Computed values

Formula; Symmetry; System; Theory; Remark; Result; observed
BaSr2S3; No. 164; -; DFT-PBEsol; -; "calculated width of the largest electronic gap close to EF 2.125 eV; calculated E_gap (HOMO-LUMO) 2.125 eV"; -
LiSbS; No. 11; (010) surface, 10.9 Å thick film; N12; -; electron work function 3.82 eV; -
Na3ScBr6; P-31c; (0001) surface, 6.5 Å film; HSE12; -; calculated band gap 5.46 eV; -
YPd2Al; P63/mmc; Cd substituting for Al, 1 in 8; DFT-PBEsol; -; electronic DOS in a window of about ±0.4 eV centered on the Fermi energy 0.536 states/eV per atom; -
ordered In0.875Ga0.125Se; -; neutral antisite Ga on the Se sublattice (site 3 of 4) in a sheet, simulation box of 32 atoms; DFT-PBEsol; doubtful; "net spin magnetization integrated over the cell 0.333 Bohr magnetons; maximum spin magnetic moment on a single atom 0.056 Bohr magnetons"; -
HfZrTi2As2; I4mm; -; DFT-r2SCAN; -; mean atomic volume 17.5 Å³/atom; -
In2SnTeO8; No. 65; (010) surface, 10.5 Å thick film; DFT-PBEsol; -; E_vac − E_CBM 6.38 eV; -
Ti4Ir3; No. 2; (010) surface, 11.5 Å thick film; DFT-HSE06; -; electronic DOS in a window of about ±0.2 eV centered on the Fermi energy 0.549 states/eV per atom; -
NaOsOCl4; No. 12; -; HSE06+D3(BJ); doubtful; magnetization M 0.14 μB/atom; -
Pb2Ti3O8; No. 12; (110) surface, 16.0 Å thick film; DFT-PBEsol; -; calculated lowest direct bandgap 2.087 eV; -
LaYAgCu; F-43m; (110) surface, 7.6 Å film; DFT-PBEsol; -; electronic DOS in a window of about ±0.2 eV centered on the Fermi energy 1.105 states/eV per atom; -
InGa2P3; No. 3; neutral Ga-site vacancy (site 2 of 3), 24-atom host supercell, chemical potentials taken from the elemental phases; MACE-MPA-0 (machine-learned potential); -; E_f 2.80 eV; -
Y4TaN5; No. 79; (110) surface, 10.5 Å thick film; DFT-r2SCAN; -; electronic DOS in a window of about ±0.2 eV centered on the Fermi energy 0.387 states/eV per atom; -
CuGeAsS; No. 160; (11-20) surface, 3.8 Å thick film; r2SCAN+SOC; doubtful: it includes the strain energy of another functional's geometry; surface energy per unit area 0.49 J/m2; -
SiO2; No. 12; Se on the O site (site 2 of 8), 1/24 substitution; GW (G0W0 from r2SCAN); -; "calculated width of the largest electronic gap close to EF 7.375 eV; calculated E_gap (HOMO-LUMO) 7.375 eV"; undoped SiO2 (amorphous, fused silica): band gap 9.0 eV (298 K)
ScIn2AlN4; No. 160; (11-20) surface, 7.9 Å thick film; DFT-HSE06; doubtful: the k-mesh, or the interpolation on it, may be too coarse; calculated band gap 0.34 eV; -